First-principles data

LAK on r²SCAN geometries gives a Zn atom (neighbours O at 1.87, 1.91 and 1.93 Å; nearest metal In at 3.05 Å; 1.96 Å from the defect) at an O vacancy holding one H (charge 0; as H on metal; the missing O was bonded to 1 In and 2 Ga; nearest metals In at 1.9 Å, Zn at 2.0 Å, In at 2.4 Å, In at 2.5 Å and Ga at 3.4 Å) in amorphous In-Ga-Zn oxide (In:Ga:Zn = 4:1:1) (remark: not checked against measurements; a learned potential made the glass; the structure isn't a minimum in HSE06; the isotropic part lacks core polarization; this form is never the stable one in HSE06) an isotropic ⁶⁷Zn hyperfine coupling constant of -1.0 MHz, a smallest-magnitude principal value of the ⁶⁷Zn hyperfine tensor of -5.5 MHz, an intermediate-magnitude principal component of the zinc-67 hyperfine interaction of -8.1 MHz and a largest-magnitude principal component of the zinc-67 hyperfine interaction of 10.8 MHz. LAK on r²SCAN geometries predicts that a Zn atom (neighbours O at 1.90, 2.01, 2.02 and 2.05 Å; H at 1.71 Å; nearest metal Zn at 2.88 Å; 1.71 Å from the defect) at an O vacancy holding two H (charge +1; as two H on metals; the missing O was bonded to 2 In and 1 Ga; nearest metals Ga at 1.7 Å, In at 2.1 Å, Zn at 3.1 Å, In at 3.3 Å and Zn at 3.3 Å) in a-InGaZnO (In:Ga:Zn = 5:1:6) (remark: a learned potential made the glass; the structure isn't a minimum in HSE06; the isotropic part lacks core polarization; this form is never the stable one in HSE06) has an isotropic ⁶⁷Zn hyperfine coupling constant of -69.6 MHz, a smallest-magnitude principal value of the ⁶⁷Zn hyperfine tensor of -46.5 MHz, an intermediate-magnitude principal component of the zinc-67 hyperfine interaction of -69.7 MHz and a largest-magnitude principal component of the zinc-67 hyperfine interaction of -92.6 MHz. LAK on r²SCAN geometries gives a Zn atom (neighbours O at 1.97, 1.98, 2.01 and 2.01 Å; nearest metal Zn at 2.87 Å; 5.08 Å from the defect) at an O vacancy (charge +1; the missing O was bonded to 2 Ga and 1 Zn; nearest metals Ga at 1.9 Å, Zn at 2.6 Å, Ga at 2.9 Å, Zn at 3.1 Å and Zn at 3.2 Å) in amorphous In-Ga-Zn oxide (In:Ga:Zn = 1:1:2) (remark: not checked against measurements; a learned potential made the glass; the isotropic part lacks core polarization; this form is never the stable one in HSE06) an isotropic ⁶⁷Zn hyperfine coupling constant of 18.7 MHz, a smallest-magnitude principal value of the ⁶⁷Zn hyperfine tensor of 17.6 MHz, an intermediate-magnitude principal component of the zinc-67 hyperfine interaction of 18.0 MHz and a largest-magnitude principal component of the zinc-67 hyperfine interaction of 20.5 MHz. LAK on r²SCAN geometries gives a Zn atom (neighbours O at 1.82, 1.93 and 2.05 Å; nearest metal Zn at 2.51 Å; 2.3 Å from the defect) at an O vacancy (charge +1; the missing O was bonded to 1 Ga and 3 Zn; nearest metals Zn at 2.0 Å, Zn at 2.1 Å, Zn at 2.3 Å, Zn at 3.0 Å and Ga at 3.0 Å) in amorphous Ga-Zn oxide (Ga:Zn = 1:2) (remark: not checked against measurements; a learned potential made the glass; the isotropic part lacks core polarization; this form is never the stable one in HSE06) an isotropic ⁶⁷Zn hyperfine coupling constant of 81.0 MHz, a smallest-magnitude principal value of the ⁶⁷Zn hyperfine tensor of 70.0 MHz, an intermediate-magnitude principal component of the zinc-67 hyperfine interaction of 75.0 MHz and a largest-magnitude principal component of the zinc-67 hyperfine interaction of 98.0 MHz. LAK on r²SCAN geometries predicts that a Zn atom (neighbours O at 1.93, 1.95, 1.96 and 2.02 Å; nearest metal Ga at 2.93 Å; 2.79 Å from the defect) at an O vacancy (charge +1; the missing O was bonded to 1 Ga and 2 Zn; nearest metals Ga at 1.8 Å, Zn at 2.0 Å, Zn at 2.7 Å, Zn at 2.8 Å and Zn at 2.8 Å) in amorphous Ga-Zn oxide (Ga:Zn = 1:5) (remark: not checked against measurements; a learned potential made the glass; the isotropic part lacks core polarization; this form is never the stable one in HSE06) has an isotropic ⁶⁷Zn hyperfine coupling constant of -10.9 MHz, a smallest-magnitude principal value of the ⁶⁷Zn hyperfine tensor of -10.1 MHz, an intermediate-magnitude principal component of the zinc-67 hyperfine interaction of -11.1 MHz and a largest-magnitude principal component of the zinc-67 hyperfine interaction of -11.4 MHz. HSE06 on r²SCAN geometries predicts that a Zn atom (neighbours O at 1.86, 1.90 and 2.01 Å; nearest metal Zn at 2.76 Å; 1.89 Å from the defect) at an O vacancy (charge +1; the missing O was bonded to 1 In and 3 Zn; nearest metals Zn at 1.7 Å, Zn at 1.7 Å, Zn at 1.9 Å, In at 2.4 Å and Ga at 3.6 Å) in a-InGaZnO (In:Ga:Zn = 1:1:4) (remark: not checked against measurements; a learned potential made the glass; the isotropic part lacks core polarization; this form is never the stable one in HSE06) has an isotropic ⁶⁷Zn hyperfine coupling constant of 36.5 MHz, a smallest-magnitude principal value of the ⁶⁷Zn hyperfine tensor of 25.8 MHz, an intermediate-magnitude principal component of the zinc-67 hyperfine interaction of 35.5 MHz and a largest-magnitude principal component of the zinc-67 hyperfine interaction of 48.3 MHz. LAK on r²SCAN geometries gives a Zn atom (neighbours O at 1.95, 1.98, 1.99 and 2.00 Å; nearest metal Zn at 2.77 Å; 3.06 Å from the defect) at interstitial H (charge 0; as H on metal; nearest metals Zn at 1.7 Å, Zn at 1.7 Å, Zn at 2.5 Å, Zn at 2.9 Å and Zn at 3.0 Å) in amorphous ternary oxide containing indium and zinc in a mole ratio of 1 to 5 (remark: a learned potential made the glass; the structure isn't a minimum in HSE06; the isotropic part lacks core polarization; this form is never the stable one in HSE06) an isotropic ⁶⁷Zn hyperfine coupling constant of -7.4 MHz, a smallest-magnitude principal value of the ⁶⁷Zn hyperfine tensor of -6.7 MHz, an intermediate-magnitude principal component of the zinc-67 hyperfine interaction of -7.0 MHz and a largest-magnitude principal component of the zinc-67 hyperfine interaction of -8.6 MHz. LAK on r²SCAN geometries predicts that a Zn atom (neighbours O at 1.97, 1.97, 2.03 and 2.09 Å; H at 1.82 Å; nearest metal In at 2.90 Å; 1.82 Å from the defect) at interstitial H (charge 0; as H on metal; nearest metals Zn at 1.8 Å, Zn at 1.8 Å, Zn at 2.9 Å, Zn at 3.1 Å and In at 3.6 Å) in amorphous ternary oxide containing indium and zinc in a mole ratio of 1 to 1 (remark: a learned potential made the glass; the isotropic part lacks core polarization; this form is never the stable one in HSE06) has an isotropic ⁶⁷Zn hyperfine coupling constant of -45.0 MHz, a smallest-magnitude principal value of the ⁶⁷Zn hyperfine tensor of -30.3 MHz, an intermediate-magnitude principal component of the zinc-67 hyperfine interaction of -49.1 MHz and a largest-magnitude principal component of the zinc-67 hyperfine interaction of -55.7 MHz. r2SCAN meta-GGA predicts that a Zn atom (neighbours O at 1.90, 1.90, 1.97 and 2.12 Å; nearest metal Zn at 2.78 Å; 4.67 Å from the defect) at an O vacancy (charge +1; the missing O was bonded to 2 Ga and 1 Zn; nearest metals Ga at 2.3 Å, Zn at 2.7 Å, Ga at 3.2 Å, Ga at 3.3 Å and Zn at 3.5 Å) in amorphous InGaZnO4 (remark: not checked against measurements; a learned potential made the glass; the isotropic part lacks core polarization; this form is never the stable one in HSE06) has an isotropic ⁶⁷Zn hyperfine coupling constant of -13.7 MHz, a smallest-magnitude principal value of the ⁶⁷Zn hyperfine tensor of -12.6 MHz, an intermediate-magnitude principal component of the zinc-67 hyperfine interaction of -13.1 MHz and a largest-magnitude principal component of the zinc-67 hyperfine interaction of -15.5 MHz. r2SCAN meta-GGA predicts that a Zn atom (neighbours O at 1.89, 1.95, 1.97 and 1.99 Å; nearest metal In at 2.88 Å; 6.0 Å from the defect) at an O vacancy holding one H (charge 0; as H on metal; the missing O was bonded to 1 Ga and 3 Zn; nearest metals Zn at 1.5 Å, Ga at 2.1 Å, Zn at 2.6 Å, Zn at 3.1 Å and Ga at 3.2 Å) in a-InGaZnO (In:Ga:Zn = 1:3:6) (remark: not checked against measurements; a learned potential made the glass; the isotropic part lacks core polarization; this form is never the stable one in HSE06) has an isotropic ⁶⁷Zn hyperfine coupling constant of 10.0 MHz, a smallest-magnitude principal value of the ⁶⁷Zn hyperfine tensor of 9.0 MHz, an intermediate-magnitude principal component of the zinc-67 hyperfine interaction of 9.3 MHz and a largest-magnitude principal component of the zinc-67 hyperfine interaction of 11.5 MHz. HSE06 on r²SCAN geometries predicts that a Zn atom (neighbours O at 1.91, 1.93, 1.94 and 2.03 Å; nearest metal Zn at 2.91 Å; 4.03 Å from the defect) at interstitial H (charge 0; as H on metal; nearest metals Zn at 1.7 Å, Zn at 1.8 Å, Zn at 2.1 Å, Ga at 3.3 Å and Ga at 3.5 Å) in amorphous ternary oxide containing gallium and zinc in a mole ratio of 2 to 1 (remark: a learned potential made the glass; the isotropic part lacks core polarization; this form is never the stable one in HSE06) has an isotropic ⁶⁷Zn hyperfine coupling constant of -11.9 MHz, a smallest-magnitude principal value of the ⁶⁷Zn hyperfine tensor of -9.9 MHz, an intermediate-magnitude principal component of the zinc-67 hyperfine interaction of -11.9 MHz and a largest-magnitude principal component of the zinc-67 hyperfine interaction of -14.0 MHz. r2SCAN meta-GGA gives a Zn atom (neighbours O at 1.87, 1.95 and 1.96 Å; nearest metal Ga at 2.98 Å; 1.88 Å from the defect) at an O vacancy (charge +1; the missing O was bonded to 2 Ga and 1 Zn; nearest metals Ga at 1.9 Å, Zn at 1.9 Å, Ga at 1.9 Å, Ga at 3.1 Å and Ga at 3.3 Å) in a-InGaZnO (In:Ga:Zn = 1:2:1) (remark: not checked against measurements; a learned potential made the glass; the structure isn't a minimum in HSE06; the isotropic part lacks core polarization; this form is never the stable one in HSE06) an isotropic ⁶⁷Zn hyperfine coupling constant of 31.1 MHz, a smallest-magnitude principal value of the ⁶⁷Zn hyperfine tensor of 24.3 MHz, an intermediate-magnitude principal component of the zinc-67 hyperfine interaction of 26.4 MHz and a largest-magnitude principal component of the zinc-67 hyperfine interaction of 42.6 MHz. LAK on r²SCAN geometries predicts that a Zn atom (neighbours O at 1.89, 1.91 and 1.98 Å; nearest metal Ga at 2.88 Å; 1.9 Å from the defect) at an O vacancy (charge +1; the missing O was bonded to 1 In, 1 Ga and 1 Zn; nearest metals Ga at 1.7 Å, Zn at 1.9 Å, In at 2.1 Å, Zn at 3.3 Å and In at 3.4 Å) in a-InGaZnO (In:Ga:Zn = 2:1:2) (remark: not checked against measurements; a learned potential made the glass; the isotropic part lacks core polarization; this form is never the stable one in HSE06) has an isotropic ⁶⁷Zn hyperfine coupling constant of 93.0 MHz, a smallest-magnitude principal value of the ⁶⁷Zn hyperfine tensor of 81.0 MHz, an intermediate-magnitude principal component of the zinc-67 hyperfine interaction of 87.0 MHz and a largest-magnitude principal component of the zinc-67 hyperfine interaction of 111 MHz. LAK on r²SCAN geometries predicts that a Zn atom (neighbours O at 1.93, 1.97 and 1.99 Å; H at 1.80 Å; nearest metal Zn at 2.98 Å; 1.8 Å from the defect) at an O vacancy holding two H (charge +1; as two H on metals; the missing O was bonded to 2 Ga and 1 Zn; nearest metals Ga at 2.0 Å, Zn at 2.0 Å, Ga at 2.4 Å, Zn at 3.1 Å and Ga at 3.2 Å) in amorphous ternary oxide containing gallium and zinc in a mole ratio of 1 to 1 (remark: a learned potential made the glass; the structure isn't a minimum in HSE06; the isotropic part lacks core polarization; this form is never the stable one in HSE06) has an isotropic ⁶⁷Zn hyperfine coupling constant of 114 MHz, a smallest-magnitude principal value of the ⁶⁷Zn hyperfine tensor of 104 MHz, an intermediate-magnitude principal component of the zinc-67 hyperfine interaction of 108 MHz and a largest-magnitude principal component of the zinc-67 hyperfine interaction of 130 MHz. LAK on r²SCAN geometries gives a Zn atom (neighbours O at 1.96, 1.96, 2.00 and 2.00 Å; H at 1.69 Å; nearest metal Zn at 2.96 Å; 1.69 Å from the defect) at interstitial H (charge 0; as H on metal; nearest metals Zn at 1.7 Å, In at 2.1 Å, In at 2.5 Å, Zn at 2.9 Å and Zn at 3.0 Å) in amorphous ternary oxide containing indium and zinc in a mole ratio of 1 to 2 (remark: a learned potential made the glass; the structure isn't a minimum in HSE06; the isotropic part lacks core polarization; this form is never the stable one in HSE06) an isotropic ⁶⁷Zn hyperfine coupling constant of -56.7 MHz, a smallest-magnitude principal value of the ⁶⁷Zn hyperfine tensor of -39.4 MHz, an intermediate-magnitude principal component of the zinc-67 hyperfine interaction of -53.3 MHz and a largest-magnitude principal component of the zinc-67 hyperfine interaction of -77.4 MHz. HSE06 on r²SCAN geometries gives a Zn atom (neighbours O at 1.91, 2.00 and 2.04 Å; nearest metal In at 3.05 Å; 1.99 Å from the defect) at an O vacancy (charge +1; the missing O was bonded to 1 In and 2 Zn; nearest metals In at 2.0 Å, Zn at 2.0 Å, Zn at 2.5 Å, In at 3.4 Å and In at 3.4 Å) in amorphous In-Ga-Zn oxide (In:Ga:Zn = 1:3:2) (remark: not checked against measurements; a learned potential made the glass; the isotropic part lacks core polarization; this form is never the stable one in HSE06) an isotropic ⁶⁷Zn hyperfine coupling constant of 136 MHz, a smallest-magnitude principal value of the ⁶⁷Zn hyperfine tensor of 130 MHz, an intermediate-magnitude principal component of the zinc-67 hyperfine interaction of 131 MHz and a largest-magnitude principal component of the zinc-67 hyperfine interaction of 148 MHz. LAK on r²SCAN geometries predicts that a Zn atom (neighbours O at 1.94, 2.00, 2.02 and 2.21 Å; H at 1.69 Å; nearest metal In at 2.91 Å; 1.69 Å from the defect) at interstitial H (charge 0; as H on metal; nearest metals Zn at 1.7 Å, In at 2.2 Å, Zn at 2.6 Å, Ga at 3.0 Å and Ga at 3.2 Å) in a-InGaZnO (In:Ga:Zn = 5:1:3) (remark: a learned potential made the glass; the structure isn't a minimum in HSE06; the isotropic part lacks core polarization; this form is never the stable one in HSE06) has an isotropic ⁶⁷Zn hyperfine coupling constant of -49.6 MHz, a smallest-magnitude principal value of the ⁶⁷Zn hyperfine tensor of -27.3 MHz, an intermediate-magnitude principal component of the zinc-67 hyperfine interaction of -53.5 MHz and a largest-magnitude principal component of the zinc-67 hyperfine interaction of -67.9 MHz. LAK on r²SCAN geometries gives a Zn atom (neighbours O at 1.87, 1.93 and 2.01 Å; nearest metal Zn at 3.00 Å; 2.25 Å from the defect) at an O vacancy (charge +1; the missing O was bonded to 1 In, 1 Ga and 2 Zn; nearest metals Ga at 2.0 Å, Zn at 2.1 Å, Zn at 2.3 Å, In at 2.6 Å and Ga at 3.3 Å) in a-InGaZnO (In:Ga:Zn = 3:1:2) (remark: not checked against measurements; a learned potential made the glass; the isotropic part lacks core polarization; this form is never the stable one in HSE06) an isotropic ⁶⁷Zn hyperfine coupling constant of 17.1 MHz, a smallest-magnitude principal value of the ⁶⁷Zn hyperfine tensor of 10.9 MHz, an intermediate-magnitude principal component of the zinc-67 hyperfine interaction of 13.4 MHz and a largest-magnitude principal component of the zinc-67 hyperfine interaction of 27.0 MHz. LAK on r²SCAN geometries gives a Zn atom (neighbours O at 1.97, 1.98, 2.13 and 2.27 Å; nearest metal In at 3.04 Å; 2.03 Å from the defect) at an O vacancy (charge +1; the missing O was bonded to 3 In and 1 Zn; nearest metals Zn at 2.0 Å, In at 2.1 Å, In at 2.5 Å, In at 3.0 Å and Zn at 3.6 Å) in amorphous In-Ga-Zn oxide (In:Ga:Zn = 4:2:3) (remark: not checked against measurements; a learned potential made the glass; it may ionize in a larger cell; the isotropic part lacks core polarization; this form is never the stable one in HSE06) an isotropic ⁶⁷Zn hyperfine coupling constant of 108 MHz, a smallest-magnitude principal value of the ⁶⁷Zn hyperfine tensor of 104 MHz, an intermediate-magnitude principal component of the zinc-67 hyperfine interaction of 105 MHz and a largest-magnitude principal component of the zinc-67 hyperfine interaction of 114 MHz. r2SCAN meta-GGA predicts that a Zn atom (neighbours O at 1.86, 1.93 and 2.20 Å; nearest metal Ga at 2.62 Å; 1.65 Å from the defect) with the most spin in its sphere at an O vacancy (charge +1; the missing O was bonded to 1 Ga and 2 Zn; nearest metals Zn at 1.6 Å, Ga at 2.0 Å, Zn at 2.2 Å, Ga at 3.2 Å and In at 3.6 Å) in a-InGaZnO (In:Ga:Zn = 1:4:1) (remark: not checked against measurements; a learned potential made the glass; the isotropic part lacks core polarization; this form is never the stable one in HSE06) has an isotropic ⁶⁷Zn hyperfine coupling constant of 342 MHz, a smallest-magnitude principal value of the ⁶⁷Zn hyperfine tensor of 327 MHz, an intermediate-magnitude principal component of the zinc-67 hyperfine interaction of 332 MHz and a largest-magnitude principal component of the zinc-67 hyperfine interaction of 366 MHz. r2SCAN meta-GGA gives a Zn atom (neighbours O at 1.89, 1.94, 2.00 and 2.05 Å; nearest metal Zn at 2.86 Å; 2.51 Å from the defect) at interstitial H (charge 0; as H on metal; nearest metals Zn at 1.7 Å, Zn at 1.8 Å, Zn at 2.5 Å, Zn at 2.8 Å and Zn at 2.8 Å) in amorphous ternary oxide containing indium and zinc in a mole ratio of 1 to 3 (remark: a learned potential made the glass; the structure isn't a minimum in HSE06; the isotropic part lacks core polarization; this form is never the stable one in HSE06) an isotropic ⁶⁷Zn hyperfine coupling constant of -7.3 MHz, a smallest-magnitude principal value of the ⁶⁷Zn hyperfine tensor of -5.8 MHz, an intermediate-magnitude principal component of the zinc-67 hyperfine interaction of -6.7 MHz and a largest-magnitude principal component of the zinc-67 hyperfine interaction of -9.2 MHz. HSE06 on r²SCAN geometries gives a Zn atom (neighbours O at 1.92, 1.92, 2.01 and 2.14 Å; H at 1.86 Å; nearest metal Ga at 2.88 Å; 1.86 Å from the defect) at interstitial H (charge 0; as H on metal; nearest metals Zn at 1.9 Å, Ga at 1.9 Å, Ga at 2.2 Å, Ga at 2.9 Å and Zn at 2.9 Å) in amorphous ternary oxide containing gallium and zinc in a mole ratio of 5 to 1 (remark: a learned potential made the glass; the isotropic part lacks core polarization; this form is never the stable one in HSE06) an isotropic ⁶⁷Zn hyperfine coupling constant of -21.1 MHz, a smallest-magnitude principal value of the ⁶⁷Zn hyperfine tensor of -11.2 MHz, an intermediate-magnitude principal component of the zinc-67 hyperfine interaction of -24.4 MHz and a largest-magnitude principal component of the zinc-67 hyperfine interaction of -27.8 MHz.